Calculated properties

At the hybrid DFT (HSE06) level, In3Ga3P4As2 (C222, no. 21) (2 + 2 superlattice) shows a mean bond length at the Ga site for 4-fold coordination of 2.429 Å. At the hybrid DFT (HSE06) level, AgGa2S3Br (Cm, no. 8) shows a mean bond length at the Ga site for 4-fold coordination of 2.301 Å.